Computed values

Formula, Case, Functional, Remark, Result
O(2×2)/Ru(0001) surface with hcp-site O at 1/4 ML coverage, "surface O atom (bonded to 3 Ru, and to Ru of the adsorbate; 0.1 Å above the adsorbate-free surface's top heavy atom) beside intact adsorbed (benzene)(1,3-cyclohexadiene)ruthenium, surface coverage 0.99 nm⁻²", r2SCAN on r2SCAN+rVV10 geometries, "partly dissociated, with a bond stretched by over 18%; at best metastable, as a reacted form is lower", "Bader charge of O (ground state) -0.93 e; Bader charge of O (with the core hole, counting its charge) -0.69 e"
"initially bare α-Al2O3(1-102), after replacing 8.2 O per nm² by S", 1.22 nm² supercell, r2SCAN+rVV10, "a rebuilt layer, which a real surface needn't reach; from a provisional projection", mean S-Al ICOHP (added S bonded to 2 Al) -6.47 eV; mean S-Al bond order ICOBI (added S bonded to 2 Al) 0.92